First-principles data

compound  symmetry  method  result
Pt$_8$In$_2$P  P4/mmm, #123  r²SCAN  shear modulus 68 GPa; Young's modulus 186 GPa
CsMnPdF$_6$  P4$_1$, #76  a test of r2SCAN+rVV10's magnetic order (no splitting calculated)  mean altermagnetic splitting in HSE06 0.000 eV
Ca3N2  C2/m  r²SCAN  volume 17.1 Å³/atom
potassium lutetium sulfide  R-3m, #166  PBE  net magnetic moment 0.00 μB/atom